formula & symmetry & method & remark & enthalpy of mixing ΔH_mix from the I4/mmm end members CrIr8 and CrZn8 [meV atom⁻¹] \\
\hline
monoclinic CrZn4Ir4 & Cm, monoclinic & SevenNet-0 (machine-learned potential) & doubtful: the cell and its end members may not have kept one structure & -105.1 \\